Simulation summary

Ba₂LaTaO₆ in C2/m, No. 12, (001)-plane biaxial strain: -2%; G0W0+BSE (remark: doubtful); binding energy of the lowest direct exciton: 0.629 eV; refractive index at 589 nm with excitons: 2.154
Zn₂TiO₄ in C2/m, No. 12, with the lattice vectors of Zn₂HfO₄; HSE06+BSE; binding energy of the lowest direct exciton: 0.750 eV; energy of the lowest bright exciton: 3.367 eV; refractive index at 589 nm with excitons: 2.334 [expt.: unstrained Zn2TiO4 (Fd-3m): refractive index = 2.17 (at 589 nm)]
AlB₃N₄ in Cm, No. 8, under uniaxial strain of -0.8% in the [100] direction; HSE06+BSE; binding energy of the lowest direct exciton: 0.377 eV; energy of the lowest bright exciton: 4.029 eV; refractive index at 589 nm with excitons: 2.286
CsGeO₆I in P312, No. 149; HSE06+BSE; binding energy of the lowest direct exciton: 1.795 eV; refractive index at 589 nm with excitons: 1.812
LaFClI in R3m, No. 160; HSE06+BSE (remark: doubtful); binding energy of the lowest direct exciton: 0.915 eV; energy of the lowest bright exciton: 3.309 eV; refractive index at 589 nm with excitons: 2.095
MgSiP₂O₈ in C2/m, No. 12; HSE06+BSE; binding energy of the lowest direct exciton: 0.936 eV; energy of the lowest bright exciton: 6.179 eV; refractive index at 589 nm with excitons: 1.696
MgCaS₂ in R3̄m, No. 166; HSE06+BSE; binding energy of the lowest direct exciton: 0.447 eV; refractive index at 589 nm with excitons: 2.456
Rb₂MgI₄ in I4/mmm, No. 139; HSE06+BSE; binding energy of the lowest direct exciton: 0.611 eV; energy of the lowest bright exciton: 3.197 eV; refractive index at 589 nm with excitons: 2.090